Simulation summary

| Crystal | Symmetry | Case | Method | Remark | Formation energy [eV per atom] | observed |
|---|---|---|---|---|---|---|
| SnAgPd2 | Fm-3m, no. 225 | - | DFT-LDA | doubtful: it includes the strain energy of another functional's geometry | -0.4 | - |
| Cu2CeLaSi2 | P-3m1, no. 164 | SL with (m, n) = (1, 1) | DFT (PBEsol) | - | -0.6 | - |
| AlGaIn2As4 | Cm, no. 8 | - | r2SCAN meta-GGA | - | -0.4 | - |
| InCuSe2 | P-4m2, no. 115 | - | PBEsol+D3(BJ) | - | -0.3 | InCuSe2 (I-42d): formation enthalpy -200 kJ/mol |
| YZrCo2Al | Imm2 | - | r2SCAN+rVV10 | doubtful: it includes the strain energy of another functional's geometry | -0.3 | - |
| RhMnAu2S4 | P2, no. 3 | SL with (m, n) = (1, 1) | optPBE-vdW | doubtful: it includes the strain energy of another functional's geometry | -0.4 | - |
| Ir2SrBa | Pmc21, no. 26 | - | DFT-LDA | doubtful: it includes the strain energy of another functional's geometry | -0.1 | - |
| NiCuAg2 | Cmmm, no. 65 | SL with (m, n) = (1, 1) | DFT-LDA | doubtful: it includes the strain energy of another functional's geometry | 0.1 | - |